Computed values

Calculations on a sheet of Bi2Te3 (space group R-3m) (2 layers) with DFT (LDA) yield a computed smallest direct gap of 0.582 eV. As measured, bulk Bi2Te3 (R-3m) has a smallest direct gap of 0.18 eV.

With DFT (PBEsol), we obtain for ZnCd2Hg3S3Te3 (space group Cm) a volume of 28 Å³/atom.